First-principles data

We ran LDA on orthorhombic Fe3NiB2 (space group #42) (-1% isotropic strain within the (001) plane) and found that its net moment is 0.66 μB per atom.
We ran LDA on trigonal MnNi2O3 (space group #164) (cell parameters taken from CuNi2O3) and found that its net moment is 1.03 μB per atom.